{"formula": "RbNpSbO6", "sg": "Imma, no. 74", "xc": "r2SCAN+U", "n(Sb 5s) per atom summed over filled states": 0.7, "VBM-referenced center of mass of the occupied Sb 5s partial DOS [eV]": -7.99, "n(Sb 5p) per atom summed over filled states": 1.0, "VBM-referenced center of mass of the occupied Sb 5p partial DOS [eV]": -4.62, "n(O 2p) per atom summed over filled states": 4.7, "VBM-referenced center of mass of the occupied O 2p partial DOS [eV]": -2.24}
{"formula": "Li4TbDy3Te8", "sg": "R-3m, no. 166", "xc": "r2SCAN+rVV10", "electron band mass [m0]": 0.40}
{"formula": "VNiAs", "sg": "Pnma, no. 62", "xc": "r2SCAN", "shear modulus [GPa]": 77.2, "Young's modulus E [GPa]": 198, "Poisson's ratio ν": 0.28, "density [g/cm³]": 7.72, "bulk modulus under hydrostatic loading [GPa]": 153, "universal elastic anisotropy index": 0.12}
{"formula": "Ca2Pd3ZnSi4", "sg": "P-4m2, no. 115", "xc": "r2SCAN", "n(Pd 4d) per atom summed over filled states": 9.3, "normalized first moment of the occupied Pd 4d projected density of states about EF [eV]": -4.14, "n(Zn 3d) per atom summed over filled states": 9.9, "normalized first moment of the occupied Zn 3d projected density of states about EF [eV]": -7.57, "n(Si 3p) per atom summed over filled states": 3.2, "normalized first moment of the occupied Si 3p projected density of states about EF [eV]": -3.21}